Computed values

dissociation step Mo(OH)N(ad) → MoN(ad) + OH(ad) on β-Mo2N(001) with mixed Mo/N termination / rev-vdW-DF2 (remark: this method missed its lab check) / activation energy from the adsorbed reactant 1.30 eV
AlEt3 adsorbed on bare TiN(100), coverage 0.86 × 10¹⁴ cm⁻², molecular state / rev-vdW-DF2 / shortest bond length between an Al atom of the adsorbate and an N atom of the surface 1.96 Å
Ge (Fd-3m), intrinsic stacking fault on (111), under 2% tensile biaxial strain in the plane / LDA on r2SCAN geometries (remark: not checked against measurements) / fault energy per unit area 87.5 mJ/m²
O-atom loss on electron ionization of gaseous Co(O)H (products: CoH⁺ + O + 2 e⁻) / r2SCAN-D4//ωB97X-D3(BJ) (remark: not checked against measurements) / Eth (thermochemical, 0 K) 12.61 eV